When gaseous NbBr3 (name: niobium tribromide) is calculated with ωB97X-D3(BJ), the shortest Nb–Br bond length (central atom to ligand) is 2.405 Å, the longest center-to-ligand Nb–Br distance is 2.423 Å, the smallest bromine–niobium–bromine angle is 111 degrees and the largest angle subtended at Nb by two Br atoms is 124 degrees.